DLPNO-CCSD(T)/CBS//B3LYP-D4 plus ωB97M-V/SMD solvation predicts that HF-induced Si–Si bond scission in the silicon model cluster SiH$_2$(OH)–SiH(SiH$_3$)$_2$ in the aqueous phase (explicit solvation by 3 further H2O, 1 mol dm⁻³ etchant, by an associative mechanism) (remark: this method missed its lab check; the change with temperature is unreliable) has a base-10 logarithm of the per-bond Eyring rate in s⁻¹ at 80 °C and an etchant concentration of 1 mol L⁻¹ of 0.3.

LC-ωPBE-D3(BJ)/SMD//B3LYP-D4 gives the aqueous cleavage of the Si-O bond of Si(CH3)3-OSi(OH)3 (a cluster model of a silylated oxide or low-k film) by water (helped by H3PO4) (with 3 extra water molecules treated explicitly, 1 mol L⁻¹ etchant, direct pathway involving no adduct) (remark: this method missed its lab check; the change with temperature is unreliable) a base-10 logarithm of the per-bond Eyring rate in s⁻¹ at 80 °C and an etchant concentration of 1 mol L⁻¹ of -3.3 and a base-10 logarithm of the per-bond Eyring rate in s⁻¹ at 160 °C and an etchant concentration of 1 mol L⁻¹ of -2.3.

ωB97M-V/C-PCM//B3LYP-D4 gives the aqueous cleavage of the Si-Si bond of Si(SiH3)2(OH)-SiH3 (a cluster model of silicon) by water (no further explicit waters, etchant at 1 mol/L, direct path with no adduct) (remark: this method missed its lab check; the change with temperature is unreliable) a log10 of the per-bond transition state theory rate in s⁻¹ at 80 °C in pure H2O of -10.0 and a log10 of the per-bond transition state theory rate in s⁻¹ at 160 °C in pure H2O of -6.6.

PBE0-D3(BJ)/SMD//B3LYP-D4 predicts that the aqueous cleavage of the Zr-O bond of Zr(OH)3-OZr(OH)3 (a cluster model of ZrO2) by acid hydrolysis with H3O⁺ (3 further explicit waters, etchant at 1 mol/L, hydrolysis) (remark: this method missed its lab check; the change with temperature is unreliable; the metal has fewer neighbors than in many solids, so may react far more easily than its film; the metal may hold too few waters; ωB97M-V's barriers on metals are below measured ones; forms with a further bridge, which can be much lower, were left out) has a base-10 logarithm of the per-bond Eyring rate in s⁻¹ at 80 °C and an etchant concentration of 1 mol L⁻¹ of 5.9 and a base-10 logarithm of the per-bond Eyring rate in s⁻¹ at 160 °C and an etchant concentration of 1 mol L⁻¹ of 7.0.

r2SCAN-D4/SMD//B3LYP-D4 predicts that Ge–H bond cleavage by F⁻ in the germanium cluster model GeH(GeH$_3$)$_2$–H in aqueous solution (with 4 extra water molecules treated explicitly, 1 mol L⁻¹ etchant, direct pathway involving no adduct) (remark: this method missed its lab check; the change with temperature is unreliable; ωB97M-V's barriers for Ge and SiGe are far above those from measured etch rates) has a base-10 logarithm of the per-bond Eyring rate in s⁻¹ at 80 °C and an etchant concentration of 1 mol L⁻¹ of -11.0.

LC-ωPBE-D3(BJ)/SMD//B3LYP-D4 predicts that the H$_3$PO$_4$-aided aqueous reaction of water with the SiO$_2$ model cluster Si(OSiH$_3$)(OH)F-OSiH$_3$ that breaks the Si–O bond (explicit solvation by 3 further H2O, 1 mol dm⁻³ etchant, by an associative mechanism) (remark: this method missed its lab check; the change with temperature is unreliable) has a base-10 logarithm of the per-bond Eyring rate in s⁻¹ at 80 °C and an etchant concentration of 1 mol L⁻¹ of 1.3 and a base-10 logarithm of the per-bond Eyring rate in s⁻¹ at 160 °C and an etchant concentration of 1 mol L⁻¹ of 1.3.

ωB97M-V/C-PCM//B3LYP-D4 predicts that the aqueous cleavage of the P-O bond of PH(O)(OCH2CH3)-OCH2CH3 by OH⁻ (3 further explicit waters, etchant at 1 mol/L, associative path) (remark: this method missed its lab check; the change with temperature is unreliable) has a base-10 logarithm of the per-bond Eyring rate in s⁻¹ at 80 °C and an etchant concentration of 1 mol L⁻¹ of 1.5.

ωB97M-V/C-PCM//B3LYP-D4 predicts that the cleavage of the Si–H bond in the SiH$_2$(SiH$_3$)–H cluster model of silicon by F⁻ in aqueous solution (explicit solvation by 3 further H2O, 1 mol dm⁻³ etchant, by an associative mechanism) (remark: this method missed its lab check; the change with temperature is unreliable) has a base-10 logarithm of the per-bond Eyring rate in s⁻¹ at 80 °C and an etchant concentration of 1 mol L⁻¹ of -4.6.

PBE0-D3(BJ)/SMD//B3LYP-D4 predicts that the aqueous-phase reaction of H$_2$F$_3$⁻ with Si(SiH$_3$)$_2$(OH)-SiH$_3$ (Si cluster model) that breaks the Si-Si bond (explicit solvation by 3 further H2O, 1 mol dm⁻³ etchant, by an associative mechanism) (remark: this method missed its lab check; the change with temperature is unreliable) has a base-10 logarithm of the per-bond Eyring rate in s⁻¹ at 80 °C and an etchant concentration of 1 mol L⁻¹ of -1.0.

PBE0-D3(BJ)/SMD//B3LYP-D4 predicts that the aqueous-phase attack of the HF$_2$⁻ ion that cleaves the Si–N bond of Si(NH$_2$)F$_2$-NH$_2$ (a cluster representing silicon nitride) (explicit solvation by 3 further H2O, 1 mol dm⁻³ etchant, by an associative mechanism) (remark: this method missed its lab check; the change with temperature is unreliable; ωB97M-V's Si-N barriers are far below those from measured etch rates) has a base-10 logarithm of the per-bond Eyring rate in s⁻¹ at 80 °C and an etchant concentration of 1 mol L⁻¹ of 5.7.

r2SCAN-D4/SMD//B3LYP-D4 gives Sc–O bond cleavage in Sc(OH)F(H$_2$O)-OSc(OH)$_2$(H$_2$O) (a cluster model of Sc$_2$O$_3$) by HCl in aqueous solution (3 more waters included explicitly, 1 mol dm⁻³ etchant with its components already associated, metal first takes up the new ligand) (remark: this method missed its lab check; the change with temperature is unreliable; the metal has fewer neighbors than in many solids, so may react far more easily than its film; the metal may hold too few waters; ωB97M-V's barriers on metals are below measured ones; forms with a further bridge, which can be much lower, were left out) a per-bond log10 TST rate (rate in s⁻¹) for 1 M preassociated etchant at T = 80 °C of 5.3.

LC-ωPBE-D3(BJ)/SMD//B3LYP-D4 predicts that the Hf-N bond-breaking reaction in wet etching of an oxidized hafnium nitride surface (modeled as the cluster Hf(OH)$_3$-NHHf(OH)$_3$) by aqueous H$_3$PO$_4$ (microsolvated by 3 extra waters, 1 mol/L etchant, metal binds the entering ligand first) (remark: this method missed its lab check; the change with temperature is unreliable; rough, as its top isn't a saddle; the metal has fewer neighbors than in many solids, so may react far more easily than its film; the metal may hold too few waters; ωB97M-V's barriers on metals are below measured ones; forms with a further bridge, which can be much lower, were left out) has a base-10 logarithm of the per-bond Eyring rate in s⁻¹ at 80 °C and an etchant concentration of 1 mol L⁻¹ of 2.4 and a base-10 logarithm of the per-bond Eyring rate in s⁻¹ at 160 °C and an etchant concentration of 1 mol L⁻¹ of 4.4.

LC-ωPBE-D3(BJ)/SMD//B3LYP-D4 gives the aqueous Ge(GeH$_3$)(SiH$_3$)(OH)-SiH$_3$ + OH⁻ reaction (Ge–Si cleavage, SiGe cluster model) (explicit solvation by 3 further H2O, 1 mol dm⁻³ etchant, by an associative mechanism) (remark: this method missed its lab check; the change with temperature is unreliable; ωB97M-V's barriers for Ge and SiGe are far above those from measured etch rates) a base-10 logarithm of the per-bond Eyring rate in s⁻¹ at 80 °C and an etchant concentration of 1 mol L⁻¹ of -3.4.

ωB97M-V/C-PCM//B3LYP-D4 predicts that hydrolysis of the Si–O bond in Si(OH)$_3$-OGa(OH)$_2$(H$_2$O) (gallium silicate cluster model) by water in aqueous solution (associative reaction in pure water with 3 more waters included explicitly) (remark: this method missed its lab check; the change with temperature is unreliable; the metal has fewer neighbors than in many solids, so may react far more easily than its film; the metal may hold too few waters; forms with a further bridge, which can be much lower, were left out) has a log10 of the per-bond transition state theory rate in s⁻¹ at 80 °C in pure H2O of 1.2 and a log10 of the per-bond transition state theory rate in s⁻¹ at 160 °C in pure H2O of 2.2.

ωB97M-V/C-PCM//B3LYP-D4 predicts that Si–O bond cleavage in Si(OH)$_3$-OSiH$_3$ (a cluster model of SiO$_2$) by H$_3$PO$_4$ in aqueous solution (explicit solvation by 3 further H2O, 1 mol dm⁻³ etchant, by an associative mechanism) (remark: this method missed its lab check; the change with temperature is unreliable) has a base-10 logarithm of the per-bond Eyring rate in s⁻¹ at 80 °C and an etchant concentration of 1 mol L⁻¹ of 0.6 and a base-10 logarithm of the per-bond Eyring rate in s⁻¹ at 160 °C and an etchant concentration of 1 mol L⁻¹ of 0.8.

r2SCAN-D4/SMD//B3LYP-D4 gives the aqueous cleavage of the Hf-O bond of Hf(OH)2F-OHf(OH)3 (a cluster model of HfO2) by OH⁻ (3 further explicit waters, etchant at 1 mol/L, hydrolysis) (remark: this method missed its lab check; the change with temperature is unreliable; the metal has fewer neighbors than in many solids, so may react far more easily than its film; the metal may hold too few waters; ωB97M-V's barriers on metals are below measured ones; forms with a further bridge, which can be much lower, were left out) a base-10 logarithm of the per-bond Eyring rate in s⁻¹ at 80 °C and an etchant concentration of 1 mol L⁻¹ of 5.1.

LC-ωPBE-D3(BJ)/SMD//B3LYP-D4 predicts that Ge-H bond cleavage in GeH(SiH$_3$)$_2$-H (SiGe cluster model) by aqueous HF (with 3 extra water molecules treated explicitly, 1 mol L⁻¹ etchant, direct pathway involving no adduct) (remark: this method missed its lab check; the change with temperature is unreliable; ωB97M-V's barriers for Ge and SiGe are far above those from measured etch rates) has a base-10 logarithm of the per-bond Eyring rate in s⁻¹ at 80 °C and an etchant concentration of 1 mol L⁻¹ of -10.8.

LC-ωPBE-D3(BJ)/SMD//B3LYP-D4 predicts that Si–Ge oxidation by HO$_2$⁻(aq) in SiGe modeled as the Si(GeH$_3$)$_2$F-GeH$_3$ cluster (with 3 extra water molecules treated explicitly, 1 mol L⁻¹ etchant, oxidation via a multistep mechanism) (remark: this method missed its lab check; the change with temperature is unreliable; rough, as its top isn't a saddle; ωB97M-V's barriers for Ge and SiGe are far above those from measured etch rates) has a base-10 logarithm of the per-bond Eyring rate in s⁻¹ at 80 °C and an etchant concentration of 1 mol L⁻¹ of 5.9.

LC-ωPBE-D3(BJ)/SMD//B3LYP-D4 predicts that the wet chemical oxidation of the Ge-Si bond in SiGe (cluster model Ge(SiH$_3$)$_2$F-SiH$_3$) by aqueous H$_2$O$_2$ (with 3 extra water molecules treated explicitly, 1 mol L⁻¹ etchant, oxidation via a multistep mechanism) (remark: this method missed its lab check; the change with temperature is unreliable; ωB97M-V's barriers for Ge and SiGe are far above those from measured etch rates) has a base-10 logarithm of the per-bond Eyring rate in s⁻¹ at 80 °C and an etchant concentration of 1 mol L⁻¹ of -7.0.

r2SCAN-D4/SMD//B3LYP-D4 predicts that H$_3$O⁺-mediated Si–O bond hydrolysis in Si(OH)$_3$–OSiH$_3$ (SiO$_2$ cluster model) in aqueous solution (1 further explicit water, etchant at 1 mol/L, associative path) (remark: this method missed its lab check; the change with temperature is unreliable; with so few waters the separated reactants lie too high, so the etchant seems too reactive) has a base-10 logarithm of the per-bond Eyring rate in s⁻¹ at 80 °C and an etchant concentration of 1 mol L⁻¹ of -0.3 and a base-10 logarithm of the per-bond Eyring rate in s⁻¹ at 160 °C and an etchant concentration of 1 mol L⁻¹ of 0.7.

r2SCAN-D4/SMD//B3LYP-D4 predicts that aqueous Si–N cleavage of the Si(NH$_2$)$_2$F-NH$_2$ cluster model of SiN_x with water as the reactant and H$_3$PO$_4$ as the promoter (explicit solvation by 3 further H2O, 1 mol dm⁻³ etchant, by an associative mechanism) (remark: this method missed its lab check; the change with temperature is unreliable; ωB97M-V's Si-N barriers are far below those from measured etch rates) has a base-10 logarithm of the per-bond Eyring rate in s⁻¹ at 80 °C and an etchant concentration of 1 mol L⁻¹ of -1.0 and a base-10 logarithm of the per-bond Eyring rate in s⁻¹ at 160 °C and an etchant concentration of 1 mol L⁻¹ of 1.5.

PBE0-D3(BJ)/SMD//B3LYP-D4 predicts that the aqueous cleavage of the Si-O bond of Si(CH2NH2)(OH)2-OSiH3 (a cluster model of a low-k film or a silane's monolayer) by HF (explicit solvation by 3 further H2O, 1 mol dm⁻³ etchant, by an associative mechanism) (remark: this method missed its lab check; the change with temperature is unreliable) has a base-10 logarithm of the per-bond Eyring rate in s⁻¹ at 80 °C and an etchant concentration of 1 mol L⁻¹ of 4.9.

r2SCAN-D4/SMD//B3LYP-D4 predicts that the aqueous cleavage of the Si-O bond of Si(CH3)(OH)2-OSiH3 (a cluster model of a low-k organosilicate) by HF with acetic acid (3 extra explicit H2O, [preassociated etchant] = 1 M, associative mechanism) (remark: this method missed its lab check; the change with temperature is unreliable) has a per-bond log10 TST rate (rate in s⁻¹) for 1 M preassociated etchant at T = 80 °C of 3.7.

ωB97M-V/C-PCM//B3LYP-D4 predicts that the aqueous cleavage of the Sc-N bond of Sc(OH)2(H2O)-NHSc(OH)2(H2O) (a cluster model of ScN) by HCl (3 further explicit waters, etchant at 1 mol/L, its parts already together, a path on which the metal first binds the new group) (remark: this method missed its lab check; the change with temperature is unreliable; the metal has fewer neighbors than in many solids, so may react far more easily than its film; the metal may hold too few waters; ωB97M-V's barriers on metals are below measured ones; forms with a further bridge, which can be much lower, were left out) has a per-bond log10 TST rate (rate in s⁻¹) for 1 M preassociated etchant at T = 80 °C of 2.1.

PBE0-D3(BJ)/SMD//B3LYP-D4 predicts that the aqueous cleavage of the Ge-Ge bond of Ge(OGeH3)3-GeH3 (a cluster model of germanium under its native oxide) by OH⁻ (explicit solvation by 3 further H2O, 1 mol dm⁻³ etchant, by an associative mechanism) (remark: this method missed its lab check; the change with temperature is unreliable; ωB97M-V's barriers for Ge and SiGe are far above those from measured etch rates) has a base-10 logarithm of the per-bond Eyring rate in s⁻¹ at 80 °C and an etchant concentration of 1 mol L⁻¹ of -0.4.

PBE0-D3(BJ)/SMD//B3LYP-D4 predicts that the aqueous oxidation of the Si-Si bond of Si(OH)3-SiH3 (a cluster model of silicon) by HO2⁻ (6 further explicit waters, etchant at 1 mol/L, multistep oxidation) (remark: this method missed its lab check; the change with temperature is unreliable) has a base-10 logarithm of the per-bond Eyring rate in s⁻¹ at 80 °C and an etchant concentration of 1 mol L⁻¹ of 6.7.

ωB97M-V/C-PCM//B3LYP-D4 gives the oxidative reaction of CH3C(O)OOH with the Si–Si linkage of the silicon model cluster SiF$_3$–Si(SiH$_3$)$_3$ in aqueous medium (with 3 extra water molecules treated explicitly, 1 mol L⁻¹ etchant, oxidation via a multistep mechanism) (remark: this method missed its lab check; the change with temperature is unreliable) a base-10 logarithm of the per-bond Eyring rate in s⁻¹ at 80 °C and an etchant concentration of 1 mol L⁻¹ of 2.4.

r2SCAN-D4/SMD//B3LYP-D4 predicts that the aqueous cleavage of the Zr-O bond of Zr(OH)3-OSi(OH)3 (a cluster model of a silicate of Zr) by F⁻ (3 further explicit waters, etchant at 1 mol/L, a path on which the metal first binds the new group) (remark: this method missed its lab check; the change with temperature is unreliable; the metal has fewer neighbors than in many solids, so may react far more easily than its film; the metal may hold too few waters; ωB97M-V's barriers on metals are below measured ones; forms with a further bridge, which can be much lower, were left out) has a base-10 logarithm of the per-bond Eyring rate in s⁻¹ at 80 °C and an etchant concentration of 1 mol L⁻¹ of 6.2.

PBE0-D3(BJ)/SMD//B3LYP-D4 gives the aqueous oxidation of the Si-Si bond of Si(SiH3)F2-SiH3 (a cluster model of silicon) by H2O2 (3 further explicit waters, etchant at 1 mol/L, multistep oxidation) (remark: this method missed its lab check; the change with temperature is unreliable) a base-10 logarithm of the per-bond Eyring rate in s⁻¹ at 80 °C and an etchant concentration of 1 mol L⁻¹ of 3.4.

DLPNO-CCSD(T)/CBS//B3LYP-D4 plus ωB97M-V/SMD solvation predicts that the aqueous oxidation of the Si-H bond of Si(OSiH3)(SiH3)(OH)-H (a cluster model of silicon with oxygen) by H2O2 (with 3 extra water molecules treated explicitly, 1 mol L⁻¹ etchant, oxidation via a multistep mechanism) (remark: this method missed its lab check; the change with temperature is unreliable) has a base-10 logarithm of the per-bond Eyring rate in s⁻¹ at 80 °C and an etchant concentration of 1 mol L⁻¹ of -5.6.

ωB97M-V/C-PCM//B3LYP-D4 predicts that H$_2$O$_2$ oxidation of the Ge–Ge linkage of Ge(GeH$_3$)$_2$(OH)-GeH$_3$ (a molecular model of germanium) in water (3 extra explicit waters, c(etchant) = 1 mol/L, oxidation in one step) (remark: this method missed its lab check; the change with temperature is unreliable; B3LYP-D4 and ωB97M-V disagree, so the saddle may be misplaced; probably too high, as this functional overestimates saddles with a long O-O bond; ωB97M-V's barriers for Ge and SiGe are far above those from measured etch rates) has a base-10 logarithm of the per-bond Eyring rate in s⁻¹ at 80 °C and an etchant concentration of 1 mol L⁻¹ of -12.0.

ωB97M-V/C-PCM//B3LYP-D4 gives the reaction of the F⁻ anion with Sn(OH)$_3$–OSn(OH)$_3$ (model compound for SnO$_2$) that cleaves the Sn–O linkage in water (microsolvated by 3 extra waters, 1 mol/L etchant, metal binds the entering ligand first) (remark: this method missed its lab check; the change with temperature is unreliable; another path, with a much lower barrier, may be taken instead; the metal has fewer neighbors than in many solids, so may react far more easily than its film; the metal may hold too few waters; ωB97M-V's barriers on metals are below measured ones; forms with a further bridge, which can be much lower, were left out) a base-10 logarithm of the per-bond Eyring rate in s⁻¹ at 80 °C and an etchant concentration of 1 mol L⁻¹ of 6.5.